Ga4PN3 in P-43m, lattice parameters set to Ga4AsN3 values by PBEsol => Hill-averaged shear modulus GH 79.37 GPa, modulus of elasticity (Hill average) 196.4 GPa, second-order elastic constant C11 195.5 GPa, second-order elastic constant C12 89.35 GPa, second-order elastic constant C44 103.9 GPa
Y2Re4SiGeC2 in Amm2, +1.6% (001) biaxial strain by SevenNet-0 (machine-learned potential) => ΔE vs. the undeformed cell 4.788 meV/atom, mean in-plane stress σ∥ (positive = tensile) 3.005 GPa